Calculated properties

## orthorhombic BaTiOF4 in Pbcm
r2SCAN results
formation energy per atom: -3.93 eV/atom

## hexagonal Ti(0001) with a trigonal Ti2O(0001) overlayer, fit 3
r²SCAN+rVV10 results
ideal work of separation (W_sep): 4.33 J m⁻²
shortest interatomic distance across the interface: 2.61 Å
ΔΦ (film relative to the substrate): 0.0481 eV